Calculated properties

Compound, Symmetry, Case, Theory, Remark, Result
tetragonal YSi2NbO8, No. 119, -, HSE06, -, calculated E_g 4.15 eV
orthorhombic Ti2N2ClBr, No. 25, -1.5% biaxial strain in the (001) plane, PBE+D3(BJ), -, lowest optical phonon frequency at Γ (imaginary shown as negative) 77.88 cm-1
rhombohedral Mg3GaAlO6, No. 160, -, PBE, -, conduction-band effective mass 0.33 m0
cubic Cd4Se3S, No. 221, -, LDA, doubtful, DOS near E_F (about ±0.2 eV) 0.192 states/eV per atom
trigonal In2Al4N5As, No. 156, -, optB88-vdW, -, calculated E_g 0.00 eV
monoclinic Ga4SnO8, No. 12, -, GFN1-xTB (tight binding), -, V/N 11.5 Å³ per atom
rhombohedral CdSnO3, No. 155, "+3% biaxial strain in the (0001) plane, other dimensions held", PBEsol, -, mean NN distance 2.147 Å; minimum distance from Cd to its nearest neighbors 2.244 Å; largest Cd–ligand distance in the first coordination shell 2.541 Å
orthorhombic HfSnS4, No. 74, -, HSE06, -, calculated minimum direct band gap 1.239 eV